{"compound": "low-cristobalite SiO₂ (101) facet terminated by single silanols at 4.9/nm²", "system": "surface O atom (bonded to H and Si, and to Ni of the adsorbate; donating an H bond to O; 0.3 Å below the adsorbate-free surface's top heavy atom) beside the adsorbed product of the step Ni(CO)4 → Ni(CO)3* + CO, adsorption density 0.61 nm⁻²", "method": "r²SCAN+rVV10", "remark": "the product may have lower forms", "bond length d(O-H) [Å]": 0.97, "bond length d(O-Si) [Å]": 1.65, "O(surface)-Ni(adsorbate) bond distance [Å]": 2.16, "H-bond distance between its own H and the accepting O atom [Å]": 2.18}